L10 AuCu (P4/mmm, No. 123), +0.5% biaxial strain in the (001) plane by PET-OMat-S (machine-learned potential) (remark: doubtful: it relaxed to a cell whose proportions differ from the given one's by over 8%; without LO-TO splitting) → highest zone-center phonon frequency 187 cm-1
tetragonal Ca₂LaNbO₆ (P4/mmm, No. 123) by DFT-r2SCAN → density of states within about 0.2 eV of the Fermi level 0.171 states/eV per atom